DFT results

formula; space group; functional; remark; formation energy from the elements [eV per atom]
monoclinic InGa2Al3P6; C2, no. 5; r2SCAN+D4; doubtful: it includes the strain energy of another functional's geometry; -0.59
orthorhombic ordered Sr2Al0.5Ga2.5; Amm2, no. 38; DFT-r2SCAN; -; -0.51
orthorhombic SrScCuTe3; Cmcm, no. 63; WC; doubtful: it includes the strain energy of another functional's geometry; -1.12
MgIr4; I4/m; DFT-PBEsol; -; -0.10
orthorhombic Ta2Nb2Ir5; Immm, no. 71; MACE-MPA-0 (machine-learned potential); -; -0.53
beta-RbCrCl3; C2/m, no. 12; DFT (LDA); "not the ground state; doubtful: it includes the strain energy of another functional's geometry"; -1.53
monoclinic Eu2ZnIn3; Cm, no. 8; PET-OMat-S (machine-learned potential); -; -0.46
tetragonal Mn2Pd3; I4/mmm, no. 139; DFT-PBEsol; not the ground state; -0.10
orthorhombic SrMgAg; Pnma, no. 62; DFT-HSE06; doubtful: it includes the strain energy of another functional's geometry; -0.23
hexagonal Zn3S2Te; P63mc, no. 186; r2SCAN+D3(BJ)+SOC; doubtful: it includes the strain energy of another functional's geometry; -0.78
tetragonal Pt3Ni5; P4/mmm, no. 123; MACE-MPA-0 (machine-learned potential); -; -0.05
MnFe4PtNi2; Cm; PET-OMat-S (machine-learned potential); -; -0.01